Calculated properties

| formula | symmetry | case | functional | E_ad of N using RPBE [eV] |
|---|---|---|---|---|
| Al2Ru3Sc | P-3m1 | (0001) face | RPBE | -0.84 |
| CSe4Y5 | I4/m | (001) face | RPBE | -1.02 |